Calculated properties

We ran r2SCAN+rVV10 on the etch step CHF3(g) → CHF (on 1 N) + 2 F (each on 1 Si), with the surface's Si-N parted (CHF3 breaking its C-F bond) on bare (0001) surface of β-Si3N4 (simulation cell of 1.50 nm²) (remark: the surface is metastable, as it has a lower form) and found that its Hirshfeld charge of the reacting N in the TS is -0.42 e, its Hirshfeld charge of the reacting C in the TS is 0.37 e, its Hirshfeld charge of the reacting F in the TS is -0.18 e and its outward supercell dipole with surface-bound products minus that of the starting surface is -0.14 e Å.